| formula | symmetry | functional | result |
|---|---|---|---|
| Zn2Pd2La3Ge4 | #71 | r2SCAN meta-GGA | theoretical bandgap 0.0 eV |
| La2GeSe | C2/c | r²SCAN+rVV10 | E_form -1.7 eV per atom |